Calculations on PtO (P42/mmc) with PBEsol yield a Debye characteristic temperature from elastic data of 247.4 K.

With PBEsol, we obtain for Pt₂NbMg (P4/mmm, no. 123) a Debye characteristic temperature from elastic data of 354.9 K.

Calculations on Sc5TiW2Zn4 (I4mm) with PET-OMat-S (machine-learned potential) yield a Debye characteristic temperature from elastic data of 280.6 K.

With PBEsol, we obtain for ordered In₀.₇₅Al₀.₂₅P₀.₇₅Sb₀.₂₅ (R3m, no. 160) a Debye characteristic temperature from elastic data of 285.7 K.

With PET-OMat-S (machine-learned potential), we obtain for ordered Ba₀.₅Sr₀.₅NiO₃ (Fm3̄m, no. 225) a Debye characteristic temperature from elastic data of 371.7 K.

Calculations on ZnCd₂SeTe₂ (Cmc2₁, no. 36) with PBEsol yield a Debye characteristic temperature from elastic data of 184.5 K.

Calculations on TiHfNS (R3m, no. 160) with PBEsol yield a Debye characteristic temperature from elastic data of 530.1 K.

With PET-OMat-S (machine-learned potential), we obtain for Li₂AgNa₃Sb₂ (P3m1, no. 156) a Debye characteristic temperature from elastic data of 183.0 K.

With PBEsol, we obtain for HfYN₂ (R3̄m, no. 166) a Debye characteristic temperature from elastic data of 582.0 K.

With PBEsol+D3(BJ), we obtain for TiSrLi₂O₄ (I4̄2m, no. 121) a Debye characteristic temperature from elastic data of 493.6 K.

Calculations on GaAgSc (P6̄m2, no. 187) with HISS yield a Debye characteristic temperature from elastic data of 365.1 K.

With PBEsol, we obtain for SnLaP₂ (P4/mmm, no. 123) a Debye characteristic temperature from elastic data of 269.1 K.

Calculations on GaNiTa (I4mm, no. 107) with HSE06 yield a Debye characteristic temperature from elastic data of 356.8 K.

Calculations on InCu₂W (P4/mmm, no. 123) with PBEsol yield a Debye characteristic temperature from elastic data of 298.6 K.

With r2SCAN, we obtain for ordered Ge₀.₅Si₀.₅O₂ (C222₁, no. 20) a Debye characteristic temperature from elastic data of 408.7 K.

Calculations on Zn₃PI₃ (Pm, no. 6) with PBEsol yield a Debye characteristic temperature from elastic data of 190.9 K.

Calculations on Zr₄Ti₂B₃C (C2, no. 5) with PBEsol yield a Debye characteristic temperature from elastic data of 489.3 K.

Calculations on AlCo₂Ta (P4/mmm, no. 123) with r2SCAN yield a Debye characteristic temperature from elastic data of 442.1 K.

Calculations on In₆PAs₄Sb (Pmm2, no. 25) with r2SCAN yield a Debye characteristic temperature from elastic data of 243.9 K.

Calculations on Al₂AgPd (P4/mmm, no. 123) with PBEsol yield a Debye characteristic temperature from elastic data of 321.5 K.

Calculations on Cu₂PdTi (Pmmn, no. 59) with PBEsol yield a Debye characteristic temperature from elastic data of 359.8 K.

Calculations on CaLa2Ir (R-3m) with PBEsol yield a Debye characteristic temperature from elastic data of 137.5 K.

With vdW-DF-cx, we obtain for LiAgNaSb (P6₃mc, no. 186) a Debye characteristic temperature from elastic data of 238.6 K.

With PBEsol, we obtain for ordered Hg₀.₂Mg₀.₈Se₀.₈Te₀.₂ (Imm2, no. 44) a Debye characteristic temperature from elastic data of 195.5 K.